Calculated properties

compound; space group; case; method; density of states within about 0.4 eV of the Fermi energy [states/eV per atom]
Ti2Te; I4/mmm; neutral H interstitial, 27-atom cell; DFT-PBEsol; 0.858